Simulation summary

Within WC, cubic perovskite cesium magnesium fluoride (ε = +3% along [111], all other strain components zero) is found to have a directionally averaged hole effective mass (harmonic mean) of 1.289 mₑ.